formula	system	theory	remark	result
amorphous InGaZnO4 (cooled at 3 K/ps)	O atom (bonded to 1 In, 1 Ga and 2 Zn; 3.31 Å from the defect) at an O vacancy (charge 0; the missing O was bonded to 1 In, 1 Ga and 1 Zn; nearest metals Ga at 1.5 Å, Zn at 1.8 Å, In at 1.8 Å, In at 3.4 Å and Zn at 3.4 Å)	HSE06 on r²SCAN geometries	such values missed their lab check; a learned potential made the glass	¹⁷O quadrupole coupling constant (C_Q) 2.84 MHz
amorphous InGaZnO_x (In/Ga/Zn molar ratio 3/1/2)	O atom (bonded to 2 Ga and 1 Zn at 1.80 to 1.98 Å), undefected host, quenched structure no. 1	r²SCAN	such values missed their lab check; a learned potential made the glass	¹⁷O quadrupole coupling constant (C_Q) -4.96 MHz; quadrupolar asymmetry 0.58
amorphous indium gallium oxide with an atomic In:Ga ratio of 3:1	O atom (bonded to 4 In; 3.33 Å from the defect) at interstitial H (charge +1; as a hydroxyl; nearest metals In at 2.4 Å, Ga at 2.7 Å, In at 2.7 Å, In at 2.8 Å and In at 2.9 Å)	LAK on r²SCAN geometries	such values missed their lab check; a learned potential made the glass; the sign means little, as η is near 1	¹⁷O quadrupole coupling constant (C_Q) 1.70 MHz